DFT results

Crystal	Symmetry	System	observed	Functional	Remark	Result
InRuBa2O6	Fm-3m, cubic	-	-	r2SCAN	not the ground state	cell parameter a 8.216 angstrom; volumetric mass density 7.025 g/cc; average nearest-neighbor distance 2.168 angstrom
beta-beryllia	-	-	BeO (P63mc): band gap 10.6 eV	r2SCAN-L	-	calculated minimum vertical band gap 7.655 eV
Al3AgMn2	P4/mmm, tetragonal	-	-	PET-OMat-S (machine-learned potential)	-	max. Γ phonon freq. (computed cell) 344.4 cm⁻¹
AlGaCaSe4	Cmcm, orthorhombic	-	-	PBEsol	-	V/N 25.9 Å³/atom
Zn2CoSn	P63/mmc	-	-	LDA	-	density of states N(E) averaged over approximately EF ± 0.2 eV 0.369 states/eV per atom
Ba4N2BrI	R-3m, rhombohedral	-	-	PBEsol	-	formation energy per atom -1.27 eV atom⁻¹
Al3CuFe2	P4/mmm, tetragonal	+1.5% uniaxial deformation along [110]	-	HSE06	-	density of states N(E) averaged over approximately EF ± 0.2 eV 0.234 states/eV per atom
1T-HfS2	P-3m1	-	-	BEEF-vdW	-	V/N 24.2 Å³/atom
CdZn4Se2Te3	R3m	-	-	HSE06	-	cell parameter a 4.273 angstrom; c-axis length 52.69 angstrom; volumetric mass density 5.469 g/cc; average nearest-neighbor distance 2.576 angstrom; minimum first-shell distance around Te 2.638 angstrom; distance from tellurium to the furthest atom in its first coordination sphere 2.806 angstrom
ordered Ta0.5Nb0.5Ru	P4/mmm, tetragonal	-	-	LDA	-	formation energy per atom -0.26 eV atom⁻¹
BiCsO2	C2/c, monoclinic	-	-	PBEsol	-	max. Γ phonon freq. (computed cell) 546.4 cm⁻¹
Ru2CuAl3	P4/mmm	-	-	r2SCAN	-	formation energy per atom -0.64 eV atom⁻¹
In2B3Sb5	R3m, rhombohedral	-	-	PBEsol	doubtful	density of states N(E) averaged over approximately EF ± 0.2 eV 0.443 states/eV per atom
BiPbAg	C2/m, monoclinic	-	-	r2SCAN+SOC	-	V/N 29.0 Å³/atom
HgCaF4	P4/mmm, tetragonal	-	-	HSE06	-	calculated bandgap 4.37 eV
Zn2BeSeTeS	Cm, monoclinic	-	-	PBEsol	-	cell parameter a 20.31 angstrom; b lattice parameter 3.914 angstrom; c-axis length 6.754 angstrom; volumetric mass density 4.961 g/cc; average nearest-neighbor distance 2.306 angstrom; lattice parameter β (conventional cell) 109.3 deg